Computed values

compound; space group; system; method; result; experiment
orthorhombic LaY3Pt3Ag; Pmm2, No. 25; -; r2SCAN; heat of formation -1.07 eV per atom; -
HgZn2Te3; Cc; -; r2SCAN; heat of formation -0.44 eV per atom; -
orthorhombic Bi2MoO6; Aea2, No. 41; -; HSE06; "calculated E_g^SOC 3.48 eV; calculated density 7.85 g/cm³; energy above the convex hull of competing phases -4 meV per atom"; Bi2MoO6 (γ, Pca21): optical gap = 2.7 eV, density = 8.25 g/cm³ (X-ray density, X-ray diffraction)
cubic Tm3GaN; Pm-3m, No. 221; (110) surface; r2SCAN; E_vac − E_F 2.85 eV; -
rhombohedral Li7NbO6; R3, No. 146; -; r2SCAN; atomic volume 9.1 Å³/atom; -
monoclinic ScTi4Se8; C2, No. 5; -; a learned potential, quasi-harmonic to first order, on a structure that the potential relaxed and DFT didn't; "direction-averaged linear CTE at 300 K (MLIP) 13.1 ppm/°C; MLIP-predicted mean CLTE, 300 K to 1000 K 13.7 ppm/°C; MLIP-predicted mode-averaged Gruneisen parameter at T = 300 K 1.246; thermal pressure coefficient at 300 K from a machine-learning potential 2.29 MPa/K; MLIP-predicted coefficient of thermal expansion α_a at 300 K 13.5 ppm/°C; coefficient of thermal expansion in the b direction at 300 K calculated with a machine learning interatomic potential 13.5 ppm/°C"; -
monoclinic In2V2O7; C2/m, No. 12; -; r2SCAN+U; "Λ_50 (r2SCAN+U phonon BTE, 300 K) 27.4 nm; four-phonon contribution to the total scattering rate of heat-carrying phonons at 300 K (BTE, r2SCAN+U) 7.1 %"; -
cubic Ir6Al2B; Fm-3m, No. 225; -; r2SCAN; "calculated density 16.60 g/cm³; energy above the convex hull of competing phases 87 meV per atom; cohesion energy 6.68 eV per atom; DOS at E_F 0.45 per eV per atom"; -